Computed values

With RPBE//rev-vdW-DF2, we obtain for c-C(CH3)(NCH3)N(CH3)Si/Ir(111) (remark: the same calculation in rev-vdW-DF2 missed its lab check) a formation energy with CH4(g), NH3(g), SiH4(g) and H2(g) as reference species of 4.35 eV.

With r2SCAN, we obtain for Bi substituting for Ga in ZB GaAs (neutral charge state) a Bi displacement from the ideal lattice site of 0.00 Å.

Calculations on layer of P adatoms on the (111) surface of Rh (slab area 1.01 × 10⁻¹⁴ cm² per cell) with RPBE//rev-vdW-DF2 yield an E_f per adsorbate at 1.0 nm⁻² (average, referenced to PH3(g) and H2(g)) of -1.78 eV, an E_f per adsorbate at 4.0 nm⁻² (average, referenced to PH3(g) and H2(g)) of -1.74 eV, an E_f per adsorbate at 6.0 nm⁻² (average, referenced to PH3(g) and H2(g)) of -1.66 eV, an E_f per adsorbate at 7.9 nm⁻² (average, referenced to PH3(g) and H2(g)) of -1.50 eV, an E_f per adsorbate at 9.9 nm⁻² (average, referenced to PH3(g) and H2(g)) of -1.22 eV and an E_f per adsorbate at 11.9 nm⁻² (average, referenced to PH3(g) and H2(g)) of -0.93 eV.

Calculations on CsCl-type LaTl (geometry optimized at the r²SCAN level) with HSE06 + Boltzmann transport with a constant relaxation time (remark: the same calculation in r2SCAN missed its lab check on Hall coefficients for a constant mean free path; the mean Hall coefficient's sign depends on the scattering that is assumed) yield a weak-field ordinary Hall coefficient at 295 K of -11.0 ×10⁻¹⁰ m³/C.

Calculations on CCCC* + C2* formation from open-chain C6* on Al3Ta(110) with Al termination (chain-C6: a chain of bare carbon atoms) with RPBE//rev-vdW-DF2 (remark: not checked against measurements) yield a ΔEr (each adsorbed species calculated separately) of 0.61 eV.

With rev-vdW-DF2 on r²SCAN+rVV10 geometries, we obtain for the reaction Si-N + HF → Si-F + H-N of one molecule with one Si-N bond in Si3N4 in non-crystalline form (at the bond with the lowest-energy activated complex found) (remark: barely checked against measurements; a learned potential made the glass; probably about 0.2 eV too low, to judge by coupled cluster on molecules; the molecule may have easier ways to react; the attacked bond doesn't fully break) an E_act with respect to the molecule's most favorable state next to the bond of 0.28 eV.

With PBEsol ΔSCF on r²SCAN+rVV10 geometries, we obtain for a C atom (bonded to 3 H and N; one of 2 alike) of intact adsorbed HNMe2 on Ru(0001) with one hcp-bound O atom per four top-layer Ru atoms (2×2 periodicity) (surface coverage 0.99 nm⁻²) (remark: its lab check passed, but had no case like this) a C 1s BE (vs. EF, one-point calibration to experiment) of 285.35 eV.

Calculations on an O atom (bonded to 1 In and 2 Ga; 2.77 Å from the defect) at an O vacancy holding two H (charge 0; as two H on metals; the missing O was bonded to 1 In, 1 Ga and 1 Zn; nearest metals Ga at 1.8 Å, Zn at 2.2 Å, In at 2.3 Å, Zn at 2.8 Å and Ga at 3.6 Å) in am-InGaZnO4 with LAK on r²SCAN geometries (remark: such values missed their lab check; a learned potential made the glass; includes a lasting rearrangement of the glass) yield a ¹⁷O C_Q of 4.40 MHz.

With optB88-vdW on rev-vdW-DF2 geometries, we obtain for an ordered monolayer of the thiol C11H22S (R-SH → RS* + H*, R = undec-10-enyl, H* on a surface anion) on bare monoclinic HfO2(-111) (4.58 molecules per nm², 2 per cell) (remark: not checked against measurements; protons moved, so the layer isn't quite the equation's product) an energy change per molecule on reaction of the gas with the uncoated surface (negative if energy is released) of -2.34 eV.

Calculations on gaseous PbI3 (name: lead triiodide) with r²SCAN-D4//ωB97X-D3(BJ) (remark: not checked against measurements; probably a little low, as the bonds to iodine come out too short) yield an EA_v of 3.54 eV and a vertical electron detachment energy of the anion of 4.07 eV.

Calculations on gaseous MoCl3Br (name: bromotrichloromolybdenum) with binary-encounter-Bethe (BEB) theory on Hartree-Fock orbitals with an ωB97M-V threshold (remark: not checked against measurements; Hartree-Fock's electronic state may differ from DFT's) yield a peak total electron-impact ionisation cross-section of 16.5 Å² and an electron ionization (EI) cross-section peak energy of 72 eV.

Calculations on an O vacancy near the interface of amorphous Al2O3 on monolayer WSe2 (1.7 Å into the amorphous Al2O3 from interface 1, total charge +1, reaction: H in the O vacancy → the vacancy + H on a nearby anion) with HSE06+D3(BJ) (remark: one path at one site in one model; may include a change elsewhere in the stack; not checked against measurements) yield a forward reaction barrier of 1.48 eV, a reverse activation energy of 1.21 eV and a total-energy change from initial to final state of 0.28 eV.

Calculations on the dissociation of an isolated PbCl4 molecule into PbCl3 and Cl⁻ upon capture of a free electron with r²SCAN-D4//ωB97X-D3(BJ) (remark: not checked against measurements) yield a 0 K thermochemical threshold energy of -1.14 eV.

With r²SCAN+rVV10//rev-vdW-DF2, we obtain for rock-salt TiN in Fm-3m (remark: not checked against measurements) a harmonic-phonon reaction enthalpy for formation from solid Ti and N2 gas (298 K, 1 bar) of -2.033 eV atom⁻¹.

With PBEsol, we obtain for H at the symmetric Σ9 (221)[1-10] tilt GB in Mo (bcc) (areal solute density 1.12 atoms/nm²) (remark: the same calculation in r2SCAN missed its lab check) an E_seg at the most stable site (reference: most stable site in bulk Mo, negative = bound) of -0.92 eV.

With HSE06, we obtain for an O vacancy near the interface of amorphous Al2O3 on amorphous InGaZn4O7 (3.8 Å into the amorphous InGaZn4O7 from interface 2, at a site bonded to 1 Ga + 1 In + 1 Zn, Fermi level at the VBM of amorphous InGaZn4O7, against O2 molecules) (remark: one site in one model; the defect moves or rebonds away from this site; a nearby site is lower; a lower state of another sort isn't counted; not converged with the cell's size; a lower structure may be missing; not checked against measurements) a formation energy of the defect with charge q = +2 of 0.29 eV.